Calculated properties

| compound | space group | system | functional | formation energy [eV] |
|---|---|---|---|---|
| In6Ga2As5Sb3 | Cm | v_Sb^{0} (site 1 of 3), 32-atom cell, μi = μi(pure element) | DFT-r2SCAN | 2.32 |
| Ga5AlAs2Sb4 | Pmm2 | v_Ga^{0} (site 3 of 5), 24-atom cell, μi = μi(pure element) | DFT-r2SCAN | 2.74 |